MEAM (force field) run on TiN, [110] axis strained by +1.5%, remaining dimensions unchanged finished: energy relative to the unstrained structure = 3.311 meV per atom, applied uniaxial stress (σ > 0 for tension) = 7.267 GPa